Simulation summary

Crystal	Symmetry	Case	Functional	Quadrupole coupling eQVzz/h of ⁶⁹Ga [MHz]	Net spin on the atom (in its Voronoi cell) [electrons]
wurtzite gallium(III) nitride	P63mc, no. 186	interstitial Fe, charge +1, spin 3/2, about C3v symmetry, nucleus: Ga with 4 N at 1.94 to 1.95 Å, 4.04 Å from the atom with the most spin, mean of 3 alike	PBEsol on HSE06 geometries	6.80	0.013